Calculated properties

Neutral Te on the Sb site (Te_Sb) in Li₃SbTe₄ in P4̄3m (32-atom supercell, referenced to the pure elements) was studied in PBE, where its E_f equals 1.12 eV. Within PBE, a neutral Hf vacancy (V_Hf) in HfZrO₄ in P2₁/m (24-atom supercell, referenced to the pure elements) (remark: doubtful: it includes the strain energy of another functional's geometry) is found to have an E_f of 17.20 eV. Within PET-OMat-S (machine-learned potential), a neutral As vacancy (V_As) (site 1 of 2) in Al₄SbAs₃ in P4̄2m (in-plane strain: +1.5% biaxial, plane: (001), cell size: 64 atoms, μi = μi(pure element)) is found to have an E_f of 3.50 eV. Within LDA, a neutral W-on-Mo antisite in TaW2MoN4 in P3m1 (32-atom cell, from the pure elements) (remark: doubtful: it includes the strain energy of another functional's geometry) is found to have an E_f of 0.20 eV. A neutral O interstitial (Oᵢ) in η-Zr₄Ru₂N (28-atom supercell, referenced to the pure elements) was studied in LAK (remark: doubtful: it includes the strain energy of another functional's geometry), where its E_f equals -4.91 eV. A neutral N vacancy (V_N) in Ti₂CN in R3̄m (28-atom supercell, referenced to the pure elements) was studied in PBEsol, where its E_f equals 2.69 eV. A neutral Co vacancy (V_Co) in CoAl in R3̄m (supercell of 32 atoms, under cobalt-rich conditions) was studied in PET-OMat-S (machine-learned potential), where its E_f equals 1.36 eV. Within PBEsol, a neutral C vacancy (next to 3 Hf and 3 Zr) in Hf4Zr4C3N5 in P1 (32-atom cell, from the pure elements) is found to have an E_f of 1.52 eV. A neutral O vacancy (V_O) (site 3 of 3) in GeSi₃O₈ in Cmmm (24-atom supercell, referenced to the pure elements) was studied in MACE-MPA-0 (machine-learned potential), where its E_f equals 5.15 eV. A neutral Se vacancy (V_Se) in orthorhombic PdSe₂ (supercell of 24 atoms, under selenium-rich conditions) was studied in PET-MAD-S 1.6 (machine-learned potential) (remark: doubtful: it includes the strain energy of another functional's geometry), where its E_f equals 1.40 eV. A neutral Ag vacancy (V_Ag) in Al₃Ag in Pm3̄m (supercell of 32 atoms, under aluminum-rich conditions) was studied in PBE, where its E_f equals 0.58 eV. A neutral N vacancy (next to 2 Si and 1 Ti) in TiSiN2O in Cc (30-atom cell, from the pure elements) was studied in PET-OMat-S+D3(BJ) (machine-learned potential), where its E_f equals 4.00 eV. A neutral In-on-Ga antisite in In2GaAlN4 in P3m1 (32-atom cell, from the pure elements) was studied in SevenNet-0 (machine-learned potential), where its E_f equals 1.09 eV. Within MACE-MPA-0 (machine-learned potential), a neutral In vacancy (next to 3 As and 1 Sb) in In3Al2As3Sb2 in Cm (30-atom cell, from the pure elements) is found to have an E_f of 1.82 eV. Within PET-MAD-S 1.6 (machine-learned potential), neutral Zn on the Hf site (Zn_Hf) in CaHfIrZn in F4̄3m (32-atom supercell, referenced to the pure elements) is found to have an E_f of 0.61 eV. Within LDA, a neutral Al vacancy (V_Al) (site 2 of 2) in Ga₃Al₂N₅ in R3m (40-atom supercell, referenced to the pure elements) (remark: doubtful: it includes the strain energy of another functional's geometry) is found to have an E_f of 9.51 eV. A neutral C interstitial (Cᵢ) in Y₂Ni₈GaAl in Cmmm (36-atom supercell, referenced to the pure elements) was studied in PBEsol, where its E_f equals 1.69 eV. A neutral Mg vacancy (V_Mg) in LiMgAs in F4̄3m (48-atom supercell, referenced to the pure elements) was studied in PBE, where its E_f equals 3.25 eV. Within r2SCAN, a neutral C interstitial (Cᵢ) in gray antimony (Sb) (32-atom supercell, referenced to the pure elements) (remark: doubtful: it includes the strain energy of another functional's geometry) is found to have an E_f of 3.68 eV. The neutral Ir self-interstitial (Irᵢ) in Rb₂IrF₆ in P3̄m1 (27-atom supercell, referenced to the pure elements) was studied in r2SCAN (remark: doubtful: it includes the strain energy of another functional's geometry), where its E_f equals 2.84 eV. Within PET-OMat-S (machine-learned potential), a neutral Se vacancy (V_Se) (next to 3 Mo) in WMoSe₂Te₂ in P3m1 (24-atom supercell, referenced to the pure elements) (remark: doubtful: it includes the strain energy of another functional's geometry) is found to have an E_f of 3.07 eV. Within LDA, a neutral W vacancy (V_W) (next to 4 Co and 4 W) in TaCoW₂ in F4̄3m (32-atom supercell, referenced to the pure elements) (remark: not the ground state; doubtful: it includes the strain energy of another functional's geometry) is found to have an E_f of 2.79 eV. A neutral Ge-on-Sn antisite (site 2 of 2) in Sn3GeO8 in P2/m (24-atom cell, from the pure elements) was studied in SevenNet-0 (machine-learned potential), where its E_f equals 0.40 eV. A neutral Hf vacancy (V_Hf) in a sheet of Hf₂TiS₆ (36-atom supercell, referenced to the pure elements) was studied in PBEsol, where its E_f equals 8.97 eV. Within PBEsol, neutral Sc on the Y site (Sc_Y) (site 2 of 2) in Y₂ScAlO₆ in R3 (40-atom supercell, referenced to the pure elements) is found to have an E_f of 0.49 eV. A neutral O interstitial in SrAu2O4 in I41/a (28-atom cell, from the pure elements) was studied in r2SCAN (remark: doubtful: it includes the strain energy of another functional's geometry), where its E_f equals 1.73 eV. Within PBE, neutral As on the P site (As_P) in In₄PAs₃ in I4̄2m (32-atom supercell, referenced to the pure elements) is found to have an E_f of -0.02 eV. A neutral Ag vacancy (V_Ag) (next to 8 Ag and 4 In) in Ag₆InSn in P4/mmm (32-atom supercell, referenced to the pure elements) was studied in RPBE (remark: doubtful: it includes the strain energy of another functional's geometry), where its E_f equals 0.54 eV. Within PBEsol, a neutral Y-on-Al antisite in YAl2N3 in P-3m1 (24-atom cell, from the pure elements) (remark: doubtful: it includes the strain energy of another functional's geometry) is found to have an E_f of -0.21 eV. A neutral N vacancy (V_N) (site 3 of 4) in α-Ge₃N₄ (supercell of 28 atoms, under nitrogen-rich conditions) was studied in PBEsol, where its E_f equals 2.67 eV. A neutral Si vacancy (V_Si) (site 2 of 2) in Ge₂Si in P3m1 (supercell of 24 atoms, under germanium-rich conditions) was studied in PBEsol (remark: doubtful: it includes the strain energy of another functional's geometry), where its E_f equals 2.26 eV. Within r2SCAN+SOC, neutral P on the Mo site (P_Mo) in MoNiP in P6̄2m (27-atom supercell, referenced to the pure elements) (remark: doubtful: it includes the strain energy of another functional's geometry) is found to have an E_f of 2.46 eV.